Simulation summary

With r²SCAN on r²SCAN+rVV10 geometries, we obtain for a free-standing slab model of the anatase (I41/amd) TiO₂ (101) surface containing 6 cation layers (2×1 cell, bare, doped with 2 N for O and 1 O vacancy per 39 Å² cell, dopants in the outermost cation layer) (remark: the same calculation in r2SCAN+rVV10 missed its lab check) an energy change on dopant segregation from the middle of the slab (negative if energetically preferred) of -0.102 eV per N.